First-principles data

PBEsol on HSE06 geometries predicts that a complex of a hafnium substitutional on germanium and a germanium monovacancy (Hf_Ge–V_Ge) in α-quartz GeO2 (charge -1, spin 1/2, about C1 symmetry, nucleus: Ge with 4 O at 1.73 to 1.85 Å, 2.73 Å from the atom with the most spin) has a germanium-73 quadrupole coupling constant (QCC) of -26.2 MHz and a Voronoi spin population of the atom of -0.001 electrons.